DFT results

Al7InN5AsP2 (#6), +2% uniaxial strain along [010]
functional: SOGGA11
E_strain: 2.745 meV/atom
σ_uniaxial (tensile > 0): 3.125 GPa

BNbO4 (#216), -1% biaxial strain in the (001) plane
functional: SevenNet-0 (machine-learned potential)
E_strain: 1.210 meV/atom
average in-plane stress (tensile positive): -1.039 GPa

Ga3AlAs2Sb2 (P3m1), -3% biaxial strain in the (11-20) plane
functional: optPBE-vdW
E_strain: 16.88 meV/atom
average in-plane stress (tensile positive): -3.381 GPa

BiAlScLiO6 (#146), -3% uniaxial strain along [1-100]
functional: PET-OMat-S (machine-learned potential)
E_strain: 5.712 meV/atom
σ_uniaxial (tensile > 0): -5.413 GPa

hexagonal CoMnGe, +2.4% biaxial strain in the (10-10) plane
functional: PET-OMat-S (machine-learned potential)
E_strain: 9.523 meV/atom
average in-plane stress (tensile positive): 4.911 GPa

HgAcO6I (#149), -1.5% biaxial strain in the (0001) plane
functional: MACE-MPA-0 (machine-learned potential)
E_strain: 4.128 meV/atom
average in-plane stress (tensile positive): -2.771 GPa

CuPt-ordered In0.5Al0.5P, +1% uniaxial strain along [0001]
functional: r2SCAN meta-GGA
E_strain: 0.962 meV/atom
σ_uniaxial (tensile > 0): 1.367 GPa

B3 AlAs, +4.5% shear strain between [001] and [110]
functional: DFT (PBEsol)
E_strain: 7.430 meV/atom
shear stress τ: 2.316 GPa

rock-salt CaO (Fm-3m), +3% uniaxial strain along [110]
functional: rigid-ion Morse (force field)
E_strain: 5.179 meV/atom
σ_uniaxial (tensile > 0): 4.073 GPa

W (Im-3m), +2.25% uniaxial strain along [110]
functional: spline MEAM (force field)
E_strain: 10.06 meV/atom
σ_uniaxial (tensile > 0): 8.692 GPa

hexagonal WSi2 (#180), +1.6% uniaxial strain along [11-20], other dimensions held
functional: r2SCAN meta-GGA
E_strain: 4.730 meV/atom
σ_uniaxial (tensile > 0): 6.939 GPa

cubic AlSb, +1% biaxial strain in the (111) plane
functional: DFT (PBEsol)
E_strain: 1.979 meV/atom
average in-plane stress (tensile positive): 1.133 GPa

HfSr2O4 (#55), +1.5% biaxial strain in the (001) plane
functional: PET-OMat-S (machine-learned potential)
E_strain: 4.866 meV/atom
average in-plane stress (tensile positive): 3.353 GPa

AlTe (#166), +1.5% biaxial strain in the (0001) plane, other dimensions held
functional: rev-vdW-DF2
E_strain: 3.643 meV/atom
average in-plane stress (tensile positive): 1.198 GPa

27R-SiC (R3m), +1.6% biaxial strain in the (0001) plane
functional: GFN1-xTB (tight binding)
E_strain: 8.619 meV/atom
average in-plane stress (tensile positive): 7.445 GPa

ordered Ga0.8Al0.2P0.8Sb0.2 (#44), -3% biaxial strain in the (001) plane, other dimensions held
functional: r2SCAN meta-GGA
E_strain: 23.90 meV/atom
average in-plane stress (tensile positive): -6.243 GPa

BeGeN2 (#122), +1.6% biaxial strain in the (100) plane, other dimensions held
functional: PET-MAD-S 1.6 (machine-learned potential)
E_strain: 6.786 meV/atom
average in-plane stress (tensile positive): 7.140 GPa

ordered ZnSi0.5Ge0.5Se3 (#146), +0.75% uniaxial strain along [0001]
functional: rVV10
E_strain: 0.141 meV/atom
σ_uniaxial (tensile > 0): 0.260 GPa

ordered Sc0.5Ga0.5N (#166), +0.8% uniaxial strain along [11-20]
functional: r2SCAN meta-GGA
E_strain: 0.532 meV/atom
σ_uniaxial (tensile > 0): 2.346 GPa

ordered In0.25Ga0.75P0.75Sb0.25 (#160), +1% biaxial strain in the (0001) plane, other dimensions held
functional: GFN1-xTB (tight binding)
E_strain: 2.375 meV/atom
average in-plane stress (tensile positive): 1.521 GPa

AlGaInAs3 (#156), -1.5% uniaxial strain along [0001]
functional: GFN1-xTB (tight binding)
E_strain: 1.167 meV/atom
σ_uniaxial (tensile > 0): -1.115 GPa

MoHfGe (#62), +4.5% biaxial strain in the (100) plane, other dimensions held
functional: SevenNet-l3i5 (machine-learned potential)
E_strain: 74.63 meV/atom
average in-plane stress (tensile positive): 13.71 GPa

B3P2Sb (P3m1), +1.5% biaxial strain in the (0001) plane, other dimensions held
functional: DFT (PBEsol)
E_strain: 6.714 meV/atom
average in-plane stress (tensile positive): 5.154 GPa

GaAlBaB2O7 (#146), +1.2% uniaxial strain along [11-20]
functional: PET-OMat-S (machine-learned potential)
E_strain: 0.882 meV/atom
σ_uniaxial (tensile > 0): 1.390 GPa

GaAuYMg (#216), +1% uniaxial strain along [110]
functional: TM
remark: doubtful: the cell may not be fully relaxed
E_strain: 0.715 meV/atom
σ_uniaxial (tensile > 0): 1.139 GPa

L10 CuAu, +1% uniaxial strain along [100]
functional: EAM (force field)
E_strain: 0.579 meV/atom
σ_uniaxial (tensile > 0): 1.296 GPa

ordered Cd0.2Zn0.8O (#160), +1% biaxial strain in the (0001) plane
functional: r2SCAN meta-GGA
E_strain: 1.608 meV/atom
average in-plane stress (tensile positive): 2.033 GPa

Pd2La2O5 (#84), +3% shear strain between [001] and [110]
functional: r2SCAN meta-GGA
E_strain: 1.927 meV/atom
shear stress τ: 1.459 GPa

Ga2Ni3Mn (#164), -1.5% biaxial strain in the (0001) plane
functional: SevenNet-0 (machine-learned potential)
E_strain: 4.932 meV/atom
average in-plane stress (tensile positive): -4.389 GPa

zincblende InSb (#216), +2.4% uniaxial strain along [001]
functional: WC
E_strain: 2.103 meV/atom
σ_uniaxial (tensile > 0): 0.923 GPa

SrSc2O4 (Ama2), +1% biaxial strain in the (010) plane, other dimensions held
functional: DFT (PBEsol)
E_strain: 1.283 meV/atom
average in-plane stress (tensile positive): 1.206 GPa

zincblende BeO, +1% biaxial strain in the (110) plane
functional: SevenNet-0 (machine-learned potential)
E_strain: 2.123 meV/atom
average in-plane stress (tensile positive): 4.722 GPa